PBEsol predicts that a SnPb₄Se₂Te₃(010) slab (Cm) (4.4 Å film) has a CBM depth below vacuum of 3.57 eV. r2SCAN+rVV10 predicts that Pt_Hf in 1T-hafnium ditelluride (P3̄m1) (1 in 9) has a substitutional energy of 2.60 eV. PBEsol predicts that Heusler GaRu₂Mn (Fm3̄m) (remark: not the ground state) has a magnetization M of 0.54 μB/atom. PBEsol gives Sn₃Cu₈Sc (P3m1) a density of states within about 0.4 eV of the Fermi energy of 0.371 states/eV per atom. r2SCAN gives a CuNi(100) slab (Pnma) (7.0 Å film) (remark: doubtful) a γ_surf of 2.10 J/m². SCAN+rVV10 predicts that BaGe₇As₁₀P₂ (P1̄) (remark: doubtful: it includes the strain energy of another functional's geometry) has a heat of formation of -0.19 eV atom⁻¹. r2SCAN gives a GaFeGe(010) slab (Fddd) (8.5 Å film) a γ_surf of 1.08 J/m². r2SCAN predicts that a Ga₄Au₂Sc₃(001) slab (C2/m) (7.3 Å film) has a computed Eg of 0.00 eV. HSE06 predicts that Re_Ni in wolframite-type nickel molybdate (P2/c) (1 in 4) (remark: not the ground state; doubtful: it includes the strain energy of another functional's geometry) has a substitutional energy of 2.01 eV. MACE-MPA-0 (machine-learned potential) predicts that a neutral C interstitial in La2IrPt3Si4 (P-4m2) (40-atom cell, from the pure elements) has a defect formation energy of 2.39 eV. r2SCAN predicts that an alpha-PbO2-type titania(110) slab (10.5 Å film) has a CBM depth below vacuum of 4.57 eV. In the lab, TiO2 (phase not stated) shows an electron affinity of 4.8 eV (single crystal, (110) face, derived from measured work function minus bulk Fermi level depth, UPS and conductivity). r2SCAN predicts that a NbSeI(110) slab (F4̄3m) (9.4 Å film) has an average nearest-neighbour interatomic distance of 2.641 Å, a height difference between the highest and lowest nuclei in the film of 8.113 Å and a closest atom–atom distance of 2.433 Å. r2SCAN+SOC gives Pd_Rh (site 1 of 2) in CoRh₅La₈ (I4̄) (1 in 10) a density of states within about 0.4 eV of the Fermi energy of 0.579 states/eV per atom. vdW-DF3-opt1 gives the (100) surface of NbPd7 (I4/mmm) (3.9 Å film) a density of states within about 0.2 eV of the Fermi energy of 0.703 states/eV per atom. optB88-vdW gives the (10-10) surface of Hf3IrAl3Si2 (P-62m) (11.3 Å film) an E_vac − EF of 3.89 eV. SCAN+rVV10 predicts that TiHfAs (I4/mmm) has a volume of 16.9 Å³ per atom.